With DFT-r2SCAN, we obtain for WMoO6 (space group P4mm, No. 99) a net moment of 0.00 μB per atom. With r²SCAN+rVV10, we obtain for SrPbP2Se6 (space group P21) a net moment of 0.00 μB per atom.